Relaxed structures from a DFT study of these cases:
- a Si vacancy with added H near the interface of amorphous SiO2 on amorphous InGaZnO4
- a Si vacancy near the interface of amorphous SiO2 on amorphous InGaZnO4

They can include metastable forms and reference structures, such as a clean host or a free molecule. Learned potentials proposed many of the starting structures, and made any amorphous part.

A periodic cell (Ga20HIn20O150Si34Zn20, charge -3), relaxed in r2SCAN:
245
Lattice="11 0 0 0 11 0 0 0 26.3236" pbc="T T T"
O 6.936 4.591 0.012
O 4.397 7.32 0.009
Si 9.38 10.145 0.035
O 9.856 0.631 0.221
O 7.701 10.053 0.16
O 6.762 1.929 0.395
Zn 0.548 5.796 0.484
Zn 8.895 2.172 0.603
O 2.159 2.551 0.627
O 4.692 3.819 0.587
O 1.608 7.522 0.552
Ga 6.326 0.196 0.744
O 9.673 6.118 0.849
O 2.273 10.528 0.822
O 6.824 7.527 1.07
O 10.116 9.155 1.116
In 5.595 5.824 1.216
In 8.82 7.638 1.805
Zn 2.86 3.962 1.888
Ga 0.93 8.732 1.969
O 8.963 3.388 2.057
O 0.977 4.787 2.131
In 1.904 1.088 2.171
O 6.05 10.697 2.47
O 4.004 5.408 2.645
Ga 10.6 3.671 2.821
Zn 4.571 9.377 2.753
O 2.695 8.51 2.868
O 0.262 1.993 3.082
O 5.842 2.739 3.092
O 6.622 5.528 3.147
O 10.885 7.541 3.127
O 0.74 10.313 3.083
O 2.947 2.615 3.352
Zn 7.777 2.735 3.414
O 3.55 10.972 3.404
O 8.147 8.58 3.484
Ga 5.262 4.374 3.683
Zn 7.595 10.358 3.731
Zn 3.521 6.975 3.781
Zn 0.708 5.915 3.903
O 8.52 0.997 4.02
In 5.185 1.066 4.1
Zn 6.76 7.205 4.161
Ga 2.213 9.957 4.172
O 5.081 8.158 4.268
In 10.566 0.664 4.549
O 10.33 4.556 4.452
In 9.755 8.123 4.877
O 2.291 6.15 5.011
Ga 2.581 2.221 5.114
O 1.655 0.621 5.331
O 6.431 10.789 5.292
O 7.262 3.125 5.367
O 4.803 4.702 5.431
O 8.197 6.808 5.387
O 2.121 9.022 5.672
O 9.851 10.008 5.661
O 4.306 1.985 5.756
In 8.195 4.872 5.857
Zn 5.414 9.141 6.029
O 10.032 1.919 6.203
O 1.867 3.549 6.223
Zn 10.893 3.716 6.207
O 0.044 7.123 6.209
In 7.921 1.188 6.305
Ga 3.161 4.986 6.332
Ga 1.813 7.498 6.577
Ga 5.504 3.381 6.681
O 4.182 10.15 7.07
In 2.068 10.486 7.242
O 9.684 4.872 7.284
O 6.272 7.921 7.324
O 6.164 1.799 7.479
O 3.011 6.427 7.468
O 6.745 4.63 7.573
Zn 9.915 9.905 7.629
Ga 4.692 0.741 7.768
O 3.978 3.915 7.813
Ga 10.161 6.617 7.761
O 7.94 10.591 7.968
O 2.92 1.221 8.114
O 9.217 8.137 8.133
Zn 10.438 1.693 8.208
O 1.651 8.626 8.305
O 0.312 10.992 8.295
O 8.555 2.092 8.447
Ga 2.426 2.961 8.396
Zn 5.687 6.437 8.438
Ga 7.487 8.788 8.367
O 0.567 3.222 8.687
Ga 7.716 3.717 8.926
O 0.451 6.113 8.956
Ga 7.263 0.873 9.379
O 5.418 0.283 9.471
In 2.379 6.959 9.499
O 4.46 7.602 9.642
Ga 10.712 4.568 9.679
O 8.863 4.811 9.86
Zn 1.059 9.617 10.019
O 6.652 2.707 10.088
O 6.127 5.478 10.139
O 7.028 8.792 10.143
O 2.941 2.967 10.173
Zn 4.88 3.795 10.248
In 4.965 9.481 10.332
O 3.395 5.51 10.65
O 2.97 10.259 10.938
O 10.491 10.295 10.856
O 7.902 0.277 11.038
Ga 7.804 5.845 11.214
O 9.142 7.155 11.238
O 1.445 7.987 11.184
Ga 4.855 6.561 11.301
In 3.13 1.254 11.35
O 9.637 2.43 11.443
O 0.388 4.856 11.379
Zn 2.247 4.231 11.538
In 8.705 9.25 11.476
Ga 10.542 0.878 11.823
In 7.614 2.219 12.016
O 4.628 2.818 11.972
O 1.231 1.599 12.156
O 4.577 8.414 12.177
O 6.505 6.782 12.312
In 10.998 6.865 12.327
O 7.699 4.343 12.451
Zn 10.178 3.876 12.622
In 2.606 8.86 12.867
O 6.093 1.018 13.038
O 4.298 5.796 13.115
O 9.773 0.064 13.345
O 10.054 8.509 13.322
Si 4.938 2.111 13.414
O 2.25 4.21 13.519
O 1.934 6.885 13.591
Ga 5.754 8.153 13.635
O 3.557 1.265 13.65
In 6.18 4.968 13.747
O 10.116 5.511 13.708
O 7.274 9.221 13.938
O 1.219 10.027 13.855
Si 2.911 5.637 13.963
Si 10.633 9.847 14.011
Zn 7.45 0.127 14.132
In 1.727 2.218 14.156
O 10.703 2.737 14.166
O 8.147 1.949 14.3
O 5.387 3.227 14.473
O 4.183 9.033 14.62
O 6.21 6.729 14.837
Si 9.4 2.558 15.107
Si 9.862 5.466 15.311
Zn 8.092 8.133 15.364
O 3.367 5.665 15.526
O 9.034 4.062 15.636
O 10.12 9.893 15.604
H 6.308 6.98 15.812
O 9.141 6.737 15.891
Si 4.149 9.821 16.034
O 0.325 5.308 16.067
O 5.465 10.807 16.103
O 2 2.248 16.158
O 9.852 1.529 16.305
O 2.841 10.73 16.324
O 7.921 10.822 16.595
Si 9.544 10.986 16.647
O 6.712 7.92 16.884
Si 3.723 5.258 17.034
Si 2.524 1.113 17.128
O 4.61 3.913 17.087
Si 6.502 0.291 17.239
O 4.272 8.838 17.315
O 6.393 1.902 17.372
Si 0.736 5.401 17.603
O 2.309 5.036 17.813
O 4.664 6.347 17.777
Si 5.425 7.786 17.793
Si 5.054 2.637 17.937
O 3.87 1.544 17.952
O 10.084 10.663 18.132
O 0.561 6.916 18.205
O 1.437 0.827 18.301
O 10.773 4.436 18.491
O 6.327 10.675 18.723
Si 0.032 0.629 19.027
O 10.189 1.988 19.273
O 5.845 8.156 19.347
O 5.408 3.088 19.457
Si 1.13 7.329 19.645
O 2.581 8.054 19.55
Si 10.451 3.498 19.752
Si 5.843 9.682 19.901
O 4.299 9.949 20.336
O 0.145 8.351 20.43
O 3.167 4.03 20.481
O 1.308 5.997 20.539
O 0.309 10.973 20.467
O 9.169 4.03 20.617
O 0.723 3.465 20.748
Si 4.744 3.836 20.703
Si 3.321 8.762 20.81
O 5.343 5.332 20.864
Si 1.804 4.586 21.119
O 6.71 9.913 21.235
Si 0.613 9.643 21.305
O 4.056 7.604 21.68
O 2.172 9.467 21.698
Si 5.064 6.401 22.043
O 4.978 2.984 22.053
Si 8.849 3.952 22.203
O 6.509 7.007 22.363
O 7.558 3.029 22.48
O 1.966 4.825 22.703
O 10.856 9.763 22.703
O 8.916 8.044 22.766
Si 6.788 10.395 22.794
O 10.171 3.418 22.95
O 8.563 5.421 22.862
O 6.109 0.851 22.984
Si 6.145 2.454 23.037
O 8.383 10.621 23.057
Si 7.885 6.875 23.156
O 4.441 5.58 23.317
Si 9.447 9.456 23.378
O 6.172 9.332 23.815
Si 2.997 5.091 23.913
O 5.843 2.973 24.531
Si 10.613 3.444 24.515
O 0.798 2.36 24.693
O 3.048 3.683 24.715
O 2.49 6.347 24.815
O 7.631 6.89 24.756
O 3.039 0.933 25.043
O 9.69 9.374 24.958
O 10.976 4.934 25.078
O 2.92 9.087 25.109
O 9.191 3.182 25.285
Si 2.289 2.373 25.352
In 8.737 5.256 25.621
In 6.239 8.459 25.645
Si 2.865 7.596 25.806
Si 3.253 10.516 25.869
Si 5.986 3.277 26.126
O 4.867 10.363 26.258

A periodic cell (Ga20HIn20O150Si34Zn20, charge -3), relaxed in r2SCAN:
245
Lattice="11 0 0 0 11 0 0 0 26.3236" pbc="T T T"
O 6.898 4.593 0.03
O 4.418 7.303 0.022
O 4.827 10.362 0.024
O 7.73 10.054 0.098
O 9.862 0.65 0.226
O 6.766 1.93 0.427
Zn 0.557 5.816 0.53
Zn 8.882 2.168 0.628
O 1.644 7.509 0.606
Ga 6.346 0.182 0.735
O 2.148 2.534 0.707
O 4.671 3.804 0.653
O 9.685 6.119 0.945
O 2.209 10.488 0.881
O 6.875 7.54 1.084
O 10.166 9.171 1.052
In 5.617 5.854 1.24
Zn 2.897 3.967 1.941
In 8.877 7.703 1.851
Ga 0.987 8.814 1.975
O 9.006 3.379 2.086
O 1.01 4.803 2.173
In 1.932 1.092 2.252
O 6.067 10.752 2.477
O 4.036 5.452 2.661
Zn 4.578 9.439 2.764
Ga 10.637 3.688 2.853
O 2.706 8.568 2.913
O 5.886 2.796 3.093
O 10.894 7.632 3.143
O 0.333 2.04 3.191
O 6.664 5.599 3.171
O 0.762 10.346 3.186
O 3.553 0.009 3.441
O 3.025 2.63 3.434
Zn 7.815 2.719 3.43
O 8.177 8.686 3.495
Ga 5.315 4.434 3.682
Zn 3.556 7.032 3.787
Zn 7.569 10.436 3.766
Zn 0.703 5.998 3.896
O 8.578 1.018 4.105
In 5.159 1.163 4.101
Zn 6.774 7.303 4.187
O 5.098 8.237 4.281
Ga 2.239 9.99 4.282
O 10.334 4.611 4.467
In 10.634 0.698 4.648
In 9.762 8.232 4.92
O 2.303 6.205 4.981
Ga 2.612 2.242 5.2
O 7.309 3.189 5.343
O 8.24 6.873 5.342
O 6.394 10.896 5.302
O 4.821 4.762 5.414
O 1.728 0.629 5.455
In 8.344 4.921 5.677
O 2.423 9.068 5.791
O 9.965 10.061 5.79
O 4.344 2.018 5.851
Zn 5.354 9.291 6.035
O 10.103 2.037 6.208
O 0.039 7.125 6.186
In 7.987 1.259 6.331
O 1.929 3.619 6.269
Zn 10.964 3.82 6.257
Ga 3.188 5.075 6.297
Ga 1.779 7.568 6.573
Ga 5.609 3.513 6.656
O 6.385 8.094 7.187
O 9.666 4.917 7.281
O 4.313 10.258 7.343
O 6.843 4.793 7.446
O 6.27 1.96 7.486
O 2.914 6.442 7.471
In 2.199 10.51 7.479
Ga 4.766 0.964 7.797
O 4.1 4.06 7.83
Ga 10.171 6.655 7.796
Zn 10.047 9.955 7.802
O 8.017 10.761 7.993
O 9.229 8.197 8.106
O 2.987 1.411 8.241
Zn 10.54 1.823 8.18
Zn 5.858 6.558 8.204
O 1.478 8.622 8.267
Ga 7.539 8.959 8.311
O 0.405 0.147 8.354
O 8.663 2.239 8.439
Ga 2.53 3.192 8.434
O 0.679 3.328 8.747
Ga 7.874 3.912 8.772
O 0.422 6.163 9.025
O 4.471 7.78 9.349
Ga 7.34 1.109 9.42
In 2.341 7.045 9.484
O 5.495 0.571 9.552
Ga 10.799 4.586 9.842
O 8.95 4.888 9.89
O 6.259 5.722 9.933
O 6.761 2.987 10.008
Zn 5.036 4.019 10.116
O 6.997 9.011 10.058
In 4.9 9.67 10.079
O 3.126 3.167 10.242
Zn 0.968 9.572 10.154
O 2.841 10.299 10.173
O 3.533 5.74 10.611
O 10.227 10.144 10.621
In 2.8 1.22 10.763
Ga 4.946 6.887 10.945
O 8.159 0.692 11.071
Ga 7.799 5.931 11.149
O 9.14 7.166 11.258
O 1.499 7.988 11.311
O 9.873 2.701 11.438
O 0.686 4.95 11.406
Ga 10.173 0.83 11.496
In 8.575 9.162 11.558
Zn 2.67 4.452 11.74
O 1.036 1.214 11.838
In 7.815 2.731 11.933
O 4.474 8.66 11.994
O 4.889 3.828 12.129
O 6.364 6.964 12.118
In 10.967 6.82 12.369
O 7.594 4.682 12.541
O 6.109 1.551 12.669
O 3.516 1.597 12.832
Zn 10.951 3.72 12.77
Si 4.865 2.479 13.037
In 2.635 8.58 13.073
O 9.792 0.053 13.207
O 7.174 9.541 13.152
O 10.155 8.519 13.27
O 3.987 6.213 13.365
Ga 5.795 8.339 13.432
Zn 7.499 0.346 13.479
O 2.192 4.275 13.615
In 5.872 5.313 13.555
O 10.253 5.329 13.677
O 1.261 10.132 13.841
In 1.647 1.321 13.877
O 1.641 6.935 13.965
Si 10.623 9.871 13.957
O 8.235 2.019 14.081
Si 2.698 5.699 14.214
O 10.918 2.471 14.287
O 5.149 3.27 14.488
O 4.167 9.053 14.559
O 6.237 7.037 14.715
Si 9.465 2.448 15.034
H 4.688 3.169 15.336
Si 9.984 5.317 15.267
O 10.191 9.953 15.538
O 9.128 3.945 15.573
O 2.586 1.607 15.661
O 3.239 5.592 15.767
O 9.357 6.64 15.842
Zn 7.585 6.947 16.004
O 0.397 5.079 16.084
Si 4.256 9.499 16.112
O 5.423 10.643 16.169
O 9.628 1.441 16.307
Si 9.471 10.872 16.635
O 2.917 10.203 16.721
O 7.882 10.577 16.736
Si 2.639 0.79 17.022
O 4.531 3.7 17.066
O 4.698 8.321 17.101
Si 3.548 5.009 17.223
Si 6.472 0.11 17.297
O 6.342 1.732 17.437
Si 0.662 5.168 17.649
O 6.799 6.675 17.65
O 1.295 0.966 17.907
O 2.15 4.561 17.922
O 3.821 1.358 18.01
Si 4.998 2.456 18.003
Si 5.403 7.233 18.085
O 10.1 10.567 18.097
O 4.28 6.044 18.217
O 0.637 6.718 18.175
O 10.589 4.332 18.532
O 6.194 10.489 18.769
Si 0.094 0.566 18.884
O 10.217 1.845 19.343
O 5.311 3.009 19.488
O 5.64 8.003 19.53
Si 1.09 7.233 19.622
O 2.532 7.981 19.57
Si 10.389 3.372 19.806
Si 5.697 9.556 19.981
O 0.676 10.851 20.205
O 0.058 8.286 20.311
O 4.167 9.866 20.451
O 3.138 4.041 20.563
O 1.231 5.961 20.604
O 9.092 3.845 20.672
O 0.685 3.427 20.774
Si 4.708 3.792 20.752
O 5.385 5.252 20.933
Si 3.229 8.628 20.889
Si 1.748 4.554 21.176
Si 0.573 9.574 21.172
O 6.589 9.847 21.293
O 3.976 7.469 21.742
O 2.03 9.228 21.795
O 4.935 2.928 22.091
Si 5.048 6.323 22.1
Si 8.798 3.882 22.26
O 6.463 6.984 22.448
O 10.635 9.919 22.415
O 7.513 2.969 22.6
O 1.912 4.781 22.765
O 8.532 5.394 22.814
O 8.888 8.034 22.773
Si 6.649 10.346 22.845
O 5.987 0.806 23.047
O 10.143 3.4 23.009
Si 6.077 2.407 23.105
O 8.23 10.588 23.13
Si 7.883 6.839 23.168
Si 9.387 9.49 23.31
O 4.423 5.486 23.364
O 6.015 9.291 23.861
Si 2.964 5.051 23.959
O 5.762 2.933 24.594
Si 10.586 3.455 24.573
O 0.756 2.359 24.779
O 3.007 3.659 24.788
O 2.489 6.33 24.848
O 7.677 6.87 24.777
O 9.792 9.466 24.867
O 2.987 0.908 25.119
O 10.954 4.944 25.133
O 2.91 9.073 25.159
O 9.157 3.209 25.336
Si 2.25 2.355 25.428
In 8.732 5.268 25.725
In 6.257 8.429 25.662
Si 2.877 7.574 25.837
Si 3.219 10.493 25.936
Si 5.954 3.266 26.175
Si 9.419 10.163 26.3

A periodic cell (Ga20HIn20O150Si34Zn20, charge -2, net moment 1 μB), relaxed in r2SCAN:
245
Lattice="11 0 0 0 11 0 0 0 26.3236" pbc="T T T"
O 6.907 4.592 0.032
O 4.423 7.294 0.022
O 4.825 10.351 0.044
O 7.733 10.055 0.108
O 9.867 0.652 0.258
O 6.768 1.931 0.433
Zn 0.557 5.811 0.529
Zn 8.877 2.173 0.629
O 1.649 7.501 0.605
Ga 6.349 0.182 0.738
O 2.163 2.527 0.717
O 4.681 3.807 0.664
O 9.683 6.109 0.948
O 2.199 10.472 0.883
O 6.866 7.551 1.097
O 10.174 9.168 1.052
In 5.626 5.853 1.241
In 8.873 7.703 1.833
Zn 2.916 3.96 1.942
Ga 0.994 8.818 1.952
O 9.022 3.368 2.104
O 1.022 4.797 2.179
In 1.942 1.086 2.252
O 6.072 10.759 2.485
O 4.048 5.45 2.671
Zn 4.592 9.435 2.756
Ga 10.651 3.683 2.862
O 2.716 8.561 2.906
O 5.901 2.794 3.113
O 10.912 7.628 3.136
O 0.369 2.049 3.223
O 6.678 5.599 3.187
O 0.767 10.343 3.189
O 3.554 0.004 3.438
Zn 7.824 2.713 3.437
O 3.056 2.626 3.453
O 8.189 8.684 3.49
Ga 5.325 4.435 3.685
Zn 3.57 7.032 3.783
Zn 7.568 10.431 3.767
Zn 0.725 5.995 3.873
O 8.585 1.01 4.119
In 5.154 1.162 4.099
Zn 6.789 7.307 4.188
O 5.108 8.24 4.288
Ga 2.249 9.966 4.265
O 10.352 4.609 4.483
In 10.645 0.689 4.641
In 9.78 8.228 4.893
O 2.314 6.2 4.985
Ga 2.619 2.231 5.206
O 6.393 10.898 5.307
O 7.328 3.194 5.363
O 4.827 4.739 5.424
O 8.251 6.888 5.363
O 1.737 0.618 5.472
In 8.37 4.93 5.662
O 2.446 9.058 5.782
O 9.984 10.051 5.785
O 4.347 1.99 5.883
Zn 5.358 9.293 6.041
O 10.126 2.02 6.218
O 0.047 7.136 6.188
In 7.997 1.254 6.315
O 1.95 3.607 6.301
Zn 10.971 3.81 6.267
Ga 3.203 5.068 6.295
Ga 1.797 7.553 6.551
Ga 5.636 3.51 6.662
O 6.399 8.111 7.206
O 9.672 4.926 7.299
O 6.852 4.807 7.45
O 4.313 10.245 7.372
In 2.191 10.511 7.444
O 6.289 1.949 7.497
O 2.915 6.425 7.473
Ga 4.757 0.969 7.773
Ga 10.178 6.675 7.786
Zn 10.046 9.955 7.771
O 4.131 4.042 7.863
O 8.029 10.77 7.992
O 9.238 8.206 8.144
Zn 10.543 1.796 8.183
Zn 5.889 6.559 8.197
O 2.974 1.394 8.264
O 1.494 8.626 8.255
Ga 7.55 8.973 8.331
O 0.408 0.118 8.401
O 8.676 2.254 8.434
Ga 2.526 3.185 8.413
O 0.67 3.322 8.737
Ga 7.888 3.921 8.758
O 0.425 6.186 9.034
O 4.483 7.778 9.341
Ga 7.323 1.14 9.371
O 5.486 0.585 9.547
In 2.361 7.065 9.467
Ga 10.797 4.603 9.787
O 8.954 4.854 9.919
O 6.267 5.733 9.942
O 6.756 3.006 9.995
In 4.888 9.68 10.049
Zn 5.016 4.019 10.057
O 7 9.038 10.08
Zn 0.941 9.578 10.104
O 3.094 3.171 10.236
O 2.83 10.276 10.246
O 3.529 5.748 10.609
In 2.778 1.22 10.738
O 10.206 10.11 10.675
Ga 4.955 6.892 10.941
O 8.184 0.763 11.033
Ga 7.798 5.904 11.155
O 9.137 7.137 11.272
O 1.478 7.984 11.29
O 0.641 4.906 11.402
Ga 10.164 0.793 11.525
O 9.865 2.678 11.512
In 8.557 9.116 11.59
Zn 2.696 4.446 11.733
O 1.012 1.223 11.833
In 7.762 2.716 11.935
O 4.475 8.641 11.979
O 4.887 3.802 12.1
O 6.367 6.952 12.137
In 10.971 6.839 12.354
O 7.598 4.664 12.56
O 6.09 1.519 12.679
O 3.491 1.594 12.822
Zn 10.961 3.731 12.764
Si 4.846 2.461 13.024
In 2.624 8.609 13.03
O 9.767 0.052 13.243
O 7.162 9.535 13.174
O 10.13 8.509 13.288
O 3.985 6.187 13.354
Ga 5.769 8.338 13.431
In 5.857 5.285 13.543
Zn 7.466 0.332 13.553
O 2.151 4.29 13.589
O 10.285 5.327 13.674
O 1.24 10.129 13.828
In 1.629 1.31 13.867
O 1.642 6.952 13.936
Si 10.606 9.861 13.974
O 8.197 2.019 14.1
O 10.884 2.503 14.246
Si 2.683 5.706 14.199
O 5.125 3.272 14.466
O 4.162 9.056 14.536
O 6.218 7.017 14.715
Si 9.44 2.452 15.027
H 4.696 3.169 15.332
Si 9.986 5.306 15.258
O 9.113 3.954 15.567
O 10.195 9.938 15.559
O 2.53 1.63 15.657
O 9.322 6.661 15.739
O 3.211 5.59 15.751
Zn 7.567 6.954 15.982
O 0.37 5.111 16.108
Si 4.243 9.516 16.09
O 5.42 10.648 16.147
O 9.661 1.443 16.283
Si 9.472 10.878 16.638
O 2.902 10.222 16.682
O 7.877 10.609 16.701
Si 2.612 0.802 17.013
O 4.521 3.702 17.041
O 4.675 8.333 17.079
Si 3.54 5.011 17.206
Si 6.464 0.12 17.283
O 6.327 1.74 17.422
O 6.803 6.734 17.621
Si 0.658 5.177 17.675
O 1.276 0.959 17.909
O 2.148 4.571 17.918
O 3.805 1.366 17.985
Si 4.983 2.463 17.993
Si 5.386 7.259 18.067
O 10.075 10.579 18.107
O 4.295 6.047 18.183
O 0.624 6.726 18.194
O 10.582 4.333 18.54
O 6.197 10.488 18.749
Si 0.079 0.57 18.898
O 10.201 1.852 19.346
O 5.296 3.02 19.473
O 5.64 8.011 19.511
Si 1.088 7.235 19.643
O 2.536 7.971 19.579
Si 10.382 3.375 19.821
Si 5.698 9.565 19.973
O 0.665 10.856 20.213
O 0.061 8.291 20.328
O 4.165 9.87 20.428
O 3.134 4.04 20.56
O 1.225 5.953 20.612
Si 4.705 3.797 20.748
O 9.092 3.861 20.686
O 0.685 3.42 20.776
O 5.376 5.261 20.921
Si 3.235 8.634 20.891
Si 1.747 4.547 21.185
Si 0.576 9.582 21.186
O 6.585 9.85 21.285
O 3.993 7.485 21.744
O 2.04 9.241 21.795
O 4.944 2.933 22.084
Si 5.052 6.325 22.1
Si 8.804 3.884 22.278
O 6.473 6.973 22.445
O 10.645 9.924 22.431
O 7.517 2.973 22.61
O 1.913 4.767 22.772
O 8.544 5.393 22.85
O 8.894 8.037 22.782
Si 6.65 10.348 22.84
O 5.987 0.808 23.042
O 10.151 3.392 23.015
Si 6.078 2.409 23.105
O 8.231 10.591 23.12
Si 7.888 6.844 23.179
Si 9.388 9.496 23.316
O 4.424 5.484 23.358
O 6.018 9.293 23.858
Si 2.97 5.043 23.962
O 5.759 2.931 24.596
Si 10.593 3.447 24.579
O 0.762 2.352 24.794
O 3.015 3.653 24.796
O 2.493 6.322 24.848
O 7.675 6.881 24.788
O 9.79 9.48 24.873
O 2.993 0.9 25.131
O 10.961 4.938 25.138
O 2.915 9.064 25.16
O 9.162 3.205 25.339
Si 2.258 2.349 25.435
In 8.738 5.268 25.711
In 6.253 8.431 25.663
Si 2.882 7.564 25.836
Si 3.218 10.482 25.942
Si 5.958 3.268 26.175
Si 9.422 10.17 26.309

A periodic cell (Ga20HIn20O150Si34Zn20, charge +3, net moment 2 μB), relaxed in HSE06:
245
Lattice="11 0 0 0 11 0 0 0 26.3236" pbc="T T T"
Si 9.359 10.081 0.013
O 7.666 9.985 0.112
O 9.832 0.544 0.318
O 6.774 1.917 0.439
Zn 8.917 2.135 0.473
Zn 0.464 5.84 0.526
O 1.571 7.535 0.499
O 4.679 3.759 0.551
Ga 6.318 0.167 0.695
O 2.178 2.544 0.696
O 2.22 10.492 0.817
In 5.409 5.812 0.878
O 9.56 6.08 0.944
O 6.657 7.472 1.075
O 10.026 9.053 1.102
In 8.627 7.624 1.819
Ga 0.917 8.748 1.891
O 9.11 3.268 2.026
Zn 3.02 3.903 1.953
O 1.083 4.786 2.15
In 1.934 1.049 2.17
O 6.037 10.807 2.453
O 4.318 5.447 2.649
Zn 4.602 9.432 2.714
Ga 10.713 3.654 2.778
O 2.701 8.499 2.836
O 10.953 7.543 3.079
O 0.724 10.285 3.121
Zn 7.848 2.525 3.209
O 5.995 2.881 3.204
O 0.467 2.061 3.277
O 3.145 2.552 3.422
O 3.512 10.973 3.384
O 8.136 8.577 3.59
Zn 3.66 7.023 3.722
Ga 5.543 4.555 3.788
Zn 0.808 5.959 3.819
Zn 7.447 10.359 3.782
O 7.001 5.668 3.873
In 5.027 1.258 4.037
O 8.518 0.963 4.12
Ga 2.23 9.879 4.136
O 5.112 8.277 4.272
O 10.323 4.6 4.391
In 10.594 0.669 4.566
In 9.917 8.241 4.739
Zn 6.835 7.459 4.774
O 2.38 6.211 4.945
Ga 2.489 2.211 5.127
In 8.394 4.973 5.296
O 6.247 10.97 5.261
O 1.639 0.582 5.418
O 4.752 4.629 5.445
O 7.258 3.265 5.666
O 2.561 9.095 5.722
O 10.008 10.017 5.689
O 8.588 6.975 5.809
O 4.146 1.831 5.923
Zn 5.091 9.429 5.939
O 1.781 3.613 6.12
O 0.171 7.201 6.116
O 10.081 1.926 6.213
Zn 10.831 3.719 6.154
Ga 3.1 4.966 6.244
In 7.893 1.297 6.252
Ga 1.923 7.554 6.459
Ga 5.629 3.601 6.775
O 6.184 8.043 6.934
O 9.459 4.825 7.242
In 2.008 10.564 7.268
O 3.115 6.462 7.403
Ga 9.923 6.718 7.416
O 4.22 10.218 7.542
O 6.107 1.912 7.589
Zn 9.841 9.994 7.606
Ga 4.497 1.044 7.689
O 3.895 3.968 7.783
O 6.509 4.96 7.777
O 7.846 10.723 7.834
Zn 5.269 6.589 7.965
Ga 7.408 8.87 8.015
Zn 10.472 1.78 8.206
O 9.145 8.231 8.225
O 1.631 8.693 8.218
O 8.58 2.231 8.34
O 0.257 0.02 8.391
O 2.753 1.313 8.4
Ga 7.967 4 8.507
Ga 2.481 3.125 8.562
O 0.322 6.261 8.72
O 0.653 3.318 8.851
Ga 7.064 1.211 9.185
In 2.221 7.038 9.368
O 4.386 7.616 9.458
Ga 10.761 4.778 9.57
In 4.714 9.629 9.649
O 5.099 0.682 9.677
O 8.916 4.965 9.831
O 6.778 8.925 9.761
O 6.865 3.091 9.905
Zn 0.817 9.622 9.884
O 3.301 3.161 10.357
Zn 5.181 3.847 10.405
O 2.803 10.146 10.731
O 7.651 0.517 10.848
O 6.059 5.716 10.753
O 3.168 5.886 10.813
In 3.12 1.153 10.886
O 10.252 10.225 10.873
Ga 7.848 5.888 11.007
In 8.306 9.506 11.027
O 1.227 8.024 11.119
Ga 4.689 6.83 11.222
O 0.413 4.999 11.333
O 9.77 2.365 11.4
Zn 2.319 4.368 11.525
O 8.73 7.359 11.629
In 7.759 2.428 11.733
Ga 10.571 0.756 11.835
O 1.258 1.523 12
O 4.66 8.587 12.001
O 5.755 2.886 12.265
In 0.131 6.862 12.439
Zn 10.632 3.689 12.477
O 7.824 4.631 12.509
In 2.557 8.902 12.584
O 3.66 1.473 13.001
H 8.617 4.931 13.028
O 4.593 5.848 13.215
O 7.33 9.341 13.189
Ga 5.511 9.62 13.312
Si 5.155 1.91 13.447
O 9.84 10.928 13.421
O 5.924 0.458 13.506
O 2.426 4.251 13.464
O 2.127 6.899 13.479
Zn 8.327 7.722 13.576
O 9.954 5.477 13.651
O 10.219 8.267 13.737
O 1.267 9.985 13.758
O 8.247 2.037 13.928
In 6.13 4.6 13.914
Si 3.104 5.677 13.934
Zn 7.879 0.122 13.98
In 1.898 2.151 13.95
O 10.851 2.768 14.132
Si 10.74 9.753 14.156
O 4.072 9.352 14.443
O 7.316 6.348 14.593
O 5.334 2.894 14.711
Si 9.455 2.499 14.912
Si 9.582 5.374 15.234
O 8.943 3.925 15.518
O 3.427 5.652 15.526
O 8.348 6.435 15.622
O 10.324 9.925 15.731
O 2.211 2.162 15.905
Si 3.999 9.773 16.014
O 9.788 1.496 16.122
O 10.854 5.71 16.133
O 5.398 10.525 16.287
O 2.746 10.667 16.432
O 7.892 10.821 16.369
Si 9.517 10.988 16.625
Si 3.454 5.051 17.018
O 3.953 8.466 16.965
Si 2.469 1.139 17.087
O 4.525 3.872 17.12
Si 6.522 0.204 17.207
O 6.287 1.793 17.338
O 1.939 4.671 17.459
Si 0.528 5.448 17.57
O 3.769 1.529 17.988
Si 4.996 2.577 17.961
O 1.229 1.022 18.107
O 4 6.166 18.084
O 0.864 6.946 18.131
O 9.896 10.822 18.168
Si 4.203 7.714 18.336
O 10.483 4.668 18.509
O 8.549 7.93 18.682
O 6.55 10.561 18.686
Si 10.92 0.783 18.994
O 5.527 8.182 19.13
O 8.417 6.877 19.224
O 10.1 2.143 19.258
O 5.418 3.078 19.437
O 2.911 8.136 19.457
Si 1.358 7.351 19.587
Si 10.289 3.653 19.763
Si 5.913 9.646 19.834
O 0.405 8.433 20.257
O 4.416 10.086 20.335
O 0.332 0.064 20.373
O 3.128 3.834 20.435
O 1.674 6.082 20.474
O 0.626 3.681 20.64
Si 4.718 3.805 20.689
O 9.053 4.116 20.697
O 5.138 5.372 20.831
Si 3.481 8.934 20.934
Si 1.858 4.577 21.069
Si 0.654 9.741 21.208
O 6.781 9.681 21.167
O 2.222 9.601 21.612
O 4.136 7.716 21.729
O 5.029 3.014 22.046
Si 5.042 6.393 22.077
Si 8.835 3.937 22.295
O 6.531 6.891 22.341
O 7.59 2.966 22.562
O 1.971 4.783 22.648
O 10.85 9.704 22.566
Si 6.81 10.315 22.702
O 6.115 0.774 22.765
O 8.932 7.983 22.777
O 10.216 3.429 22.949
Si 6.156 2.365 23.002
O 8.547 5.37 23.038
O 8.392 10.56 22.975
Si 7.877 6.85 23.2
O 4.391 5.612 23.343
Si 9.469 9.42 23.326
O 6.154 9.307 23.745
Si 2.93 5.11 23.897
O 5.805 2.77 24.528
Si 10.608 3.471 24.528
O 2.364 6.405 24.693
O 0.771 2.385 24.784
O 2.983 3.745 24.769
O 7.59 6.932 24.793
O 9.74 9.415 24.903
O 3.018 0.966 25.088
O 10.925 4.956 25.127
O 2.849 9.134 25.05
O 9.159 3.203 25.242
Si 2.271 2.404 25.406
In 8.719 5.271 25.618
In 6.197 8.472 25.592
Si 2.766 7.627 25.69
Si 3.207 10.524 25.859
Si 5.979 3.203 26.081
O 6.879 4.564 26.244
O 4.316 7.308 26.153
O 4.823 10.335 26.264
